MoSi2 (space group P6_222, #180), decohesion between adjacent (0001) planes, C40 structure, cleaved between layers 2.19 Å apart, both surfaces terminated by Mo and Si; DFT-r2SCAN (remark: not checked against measurements; treated as a metal, though r2SCAN gives it a small gap); Griffith work of fracture after relaxation in a 1×1 in-plane cell (both fracture surfaces together) 4.24 J m-2; ideal work of separation W_sep to create two unrelaxed surfaces 4.62 J m-2; theoretical cohesive strength for rigid-block separation 35.6 GPa; opening displacement at peak traction 0.5 Å; ideal work of separation per severed bond (no relaxation) 0.88 eV
single Ta adatom at an A step (with a square microfacet) of Rh(111); r²SCAN+rVV10 (remark: this method missed its lab check on metal adatoms; the adatom is metastable, as it's lower once it enters or rearranges the surface; the slab's magnetism may be an artefact); adatom binding energy at the foot of the step, relative to the free atom (negative if bound) -9.419 eV